Relaxed structures from a DFT study of C substituting for Si at the coincidence interface of B20 CoSi(001) with N-terminated TiN(111)

They can include metastable forms and reference structures, such as a clean host or a free molecule. Learned potentials proposed many of the starting structures, and made any amorphous part.

A slab (CCo72N60Si71Ti45, net moment 1.5 μB), relaxed in r2SCAN with the first 54 atoms held:
249
Lattice="8.7644 0 0 -4.3822 13.1466 0 0 0 33.54" pbc="T T F"
Ti 0.09 1.75 12.358
Ti 4.493 4.379 12.439
Ti 5.977 6.956 12.363
Ti 0.124 12.297 12.391
Ti 3.074 1.722 12.526
Ti 6.015 1.684 12.485
Ti -1.369 4.309 12.524
Ti 1.597 4.384 12.499
Ti 3.064 6.923 12.493
Ti 0.034 7.047 12.517
Ti 1.582 9.596 12.526
Ti 4.477 9.56 12.533
Ti -2.784 12.291 12.535
Ti -1.312 9.662 12.608
Ti 3.059 12.15 12.653
N 1.532 2.603 13.435
N 5.948 5.239 13.408
N 1.576 13.132 13.424
N 3.077 0.031 13.474
N 4.574 2.638 13.506
N 7.462 2.602 13.509
N 3.011 5.203 13.504
N 0.084 5.272 13.478
N 4.559 7.703 13.53
N 0.142 0.105 13.58
N -1.406 7.953 13.558
N 3.033 10.432 13.644
N 0.186 10.664 13.57
N 1.567 7.877 13.677
N -2.846 10.471 13.704
Co 2.188 0.262 15.104
Si 5.294 2.733 15.118
Si 1.304 2.799 15.143
Si 5.327 7.133 15.095
Co -2.133 9.058 15.113
Co 2.132 9.245 15.105
Si 0.887 11.247 15.142
Co 6.234 0.248 15.21
Si -0.209 4.94 15.222
Co 2.172 4.979 15.244
Co 6.237 5.01 15.233
Si 1.281 7.085 15.272
Si -3.098 11.272 15.275
Si 8.546 0.301 15.36
Co 7.627 2.656 15.5
Co 3.392 11.308 16.004
Si 4.17 0.264 16.083
Si 4.188 4.735 16.123
Si -0.113 9.065 16.114
Si 4.215 9.076 16.132
Co -0.956 6.961 16.166
Co 3.294 2.582 16.253
Co 3.347 6.999 16.317
Co -1.056 11.274 16.318
C 4.5 10.395 5.992
N -3.05 10.475 6.227
N 3.285 10.472 6.235
N 1.578 2.629 6.496
N 4.501 2.617 6.5
N 7.427 2.629 6.492
N 0.122 5.271 6.492
N 3.03 5.261 6.495
N 5.971 5.263 6.487
N -1.359 7.918 6.547
N 0.123 10.546 6.53
N -1.349 13.115 6.52
N 1.59 13.114 6.519
N 1.599 7.913 6.554
N 4.498 7.879 6.576
N -4.261 13.117 6.63
Ti 4.503 0.915 7.285
Ti 1.589 0.951 7.31
Ti 7.417 0.954 7.307
Ti 3.042 3.545 7.274
Ti 5.96 3.546 7.263
Ti 0.122 3.554 7.271
Ti 1.574 6.149 7.301
Ti 4.501 6.119 7.295
Ti -1.336 6.153 7.285
Ti 0.12 8.801 7.33
Ti -1.297 11.469 7.352
Ti 1.544 11.472 7.351
Ti -2.797 8.641 7.474
Ti 3.031 8.64 7.478
Ti 4.503 11.611 7.728
N 0.122 12.226 8.736
N 0.119 1.742 8.813
N 3.041 1.729 8.792
N 5.966 1.725 8.788
N -1.341 4.371 8.776
N 1.58 4.37 8.786
N 4.499 4.378 8.777
N 0.12 7.007 8.822
N 3.033 7.01 8.794
N 5.968 7.012 8.781
N -1.358 9.644 8.798
N 1.596 9.634 8.813
N 4.504 9.656 8.832
N -2.776 12.249 8.834
N 3.018 12.239 8.83
Ti 1.581 2.627 9.926
Ti 4.505 2.623 9.943
Ti 7.419 2.659 9.896
Ti 3.037 5.282 9.929
Ti 5.965 5.308 9.917
Ti -1.369 13.119 9.944
Ti 0.117 5.278 9.974
Ti -1.309 7.911 9.984
Ti 1.566 7.882 10.028
Ti 4.485 7.907 10.031
Ti 0.121 10.465 9.987
Ti -4.267 13.124 10.049
Ti 1.619 13.109 9.951
Ti -2.802 10.458 10.062
Ti 3.05 10.454 10.063
N 0.106 3.506 11.138
N 5.966 3.492 11.131
N 1.606 0.871 11.201
N 4.504 0.898 11.159
N 7.413 0.875 11.17
N 3.04 3.491 11.16
N -1.327 6.133 11.163
N 1.561 6.124 11.203
N 4.488 6.099 11.164
N -2.79 8.77 11.237
N -1.345 11.389 11.215
N 1.602 11.379 11.21
N 3.03 8.717 11.273
N 0.11 8.777 11.256
N 4.5 11.363 11.286
Co 1.009 1.595 17.078
Co 5.557 1.697 17.281
Si 6.506 3.892 17.303
Si 1.959 3.914 17.408
Co 1.143 6.013 17.409
Si -2.331 8.254 17.445
Co -3.236 10.38 17.393
Co 1.185 10.421 17.412
Si 2.045 12.642 17.381
Si -2.401 12.691 17.404
Co 5.55 6.049 17.461
Si 2.024 8.307 17.488
Si 7.748 1.697 18.058
Si -0.957 6.025 18.233
Si 3.407 1.667 18.256
Co 4.329 3.821 18.328
Si 3.411 6.058 18.332
Si -0.957 10.438 18.34
Si 3.385 10.484 18.254
Co -0.092 12.607 18.332
Co 4.274 12.585 18.306
Co -0.117 3.782 18.354
Co -0.088 8.189 18.352
Co 4.299 8.219 18.368
Co 6.479 0.383 19.541
Co 2.057 0.377 19.563
Si 1.198 2.481 19.609
Si 5.617 2.485 19.593
Co 2.075 4.724 19.587
Co 6.479 4.725 19.559
Co -2.299 9.122 19.61
Co 2.081 9.139 19.621
Si -3.175 11.277 19.644
Si 1.218 11.287 19.646
Si 1.214 6.871 19.666
Si 5.611 6.88 19.669
Si 4.222 0.326 20.448
Si 8.595 0.331 20.428
Co 3.341 2.547 20.479
Co 7.721 2.565 20.494
Si -0.154 4.687 20.469
Si 4.227 4.681 20.467
Co -1.024 6.919 20.527
Co 3.351 6.926 20.529
Si -0.158 9.07 20.482
Si 4.219 9.085 20.482
Co -1.028 11.326 20.52
Co 3.35 11.328 20.507
Co 1.152 1.637 21.778
Co 5.548 1.636 21.765
Si 2.027 3.864 21.836
Si 6.422 3.87 21.848
Co 1.155 6.005 21.808
Co 5.547 6.003 21.788
Si -2.349 8.252 21.848
Si 2.037 8.253 21.849
Co -3.223 10.404 21.787
Co 1.156 10.402 21.791
Si -2.357 12.649 21.825
Si 2.036 12.654 21.821
Si 3.402 1.687 22.635
Si 7.788 1.691 22.642
Si 3.406 10.454 22.648
Co -0.104 3.836 22.733
Co 4.274 3.819 22.702
Si -0.976 6.066 22.678
Si 3.412 6.061 22.659
Co -0.102 8.212 22.714
Co 4.277 8.209 22.71
Si -0.985 10.454 22.651
Co -0.109 12.599 22.692
Co 4.273 12.601 22.692
Co 2.087 0.38 23.968
Co 6.477 0.376 23.968
Si 5.584 2.51 24.048
Co 2.096 4.756 23.97
Co 6.473 4.753 23.988
Co -2.297 9.137 23.982
Co 2.09 9.142 23.977
Si -3.184 11.281 24.042
Si 1.203 11.286 24.045
Si 1.199 2.521 24.056
Si 1.199 6.89 24.07
Si 5.589 6.881 24.07
Si 4.21 0.309 24.848
Si -0.163 9.092 24.838
Si 8.601 0.304 24.857
Co 3.332 2.537 24.871
Co 7.723 2.532 24.878
Si 4.223 4.694 24.867
Co -1.041 6.936 24.911
Co 3.351 6.919 24.862
Si 4.219 9.073 24.867
Co -1.048 11.307 24.861
Co 3.335 11.303 24.863
Si -0.22 4.744 24.959
Co 5.567 1.583 26.137
Co 1.241 6.001 26.131
Co -3.187 10.384 26.147
Co 1.198 10.371 26.145
Co 1.187 1.605 26.151
Co 5.573 5.954 26.187
Si 6.419 3.781 26.382
Si 2.061 3.863 26.397
Si -2.334 8.24 26.353
Si 2.081 8.214 26.41
Si -2.31 12.608 26.421
Si 2.073 12.596 26.417
Co -0.124 8.157 26.937
Si 3.427 1.598 27.029
Si 7.793 1.567 27.041
Co -0.138 3.738 27.03
Co 4.245 3.768 26.987
Si 3.429 5.982 27.043
Co 4.261 8.166 26.996
Si -0.947 10.392 27.024
Si 3.436 10.375 27.032
Co 4.262 12.539 26.979
Co -0.12 12.551 26.969
